{"formula": "Al(CH3)2(a) + MoF5(a) → Al(CH3)2F(a) + MoF4(a) on a Mo(110) surface", "xc": "harmonic transition-state theory on r2SCAN+rVV10//rev-vdW-DF2", "remark": "the same calculation in rev-vdW-DF2 missed its lab check on barriers; only an estimate, as no saddle converged", "200 °C forward rate constant per site at unit coverages, log10(k/s⁻¹)": 12.6, "300 °C forward rate constant per site at unit coverages, log10(k/s⁻¹)": 12.5, "400 °C forward rate constant per site at unit coverages, log10(k/s⁻¹)": 12.5}